DFT results

| Formula | Space group | System | Theory | Result | lab value |
|---|---|---|---|---|---|
| C₂₆H₁₈N₄Ni | Cmc2₁, orthorhombic | under 6 GPa | r²SCAN | electron band mass 1.76 mₑ | - |
| CoPt₃ | Pm3̄m, cubic | - | r²SCAN | lattice constant a 3.870 angstrom; density ρ 18.45 g/cm3; average nearest-neighbor distance 2.737 angstrom | a = 3.831 Å (ordered Cu3Au type) |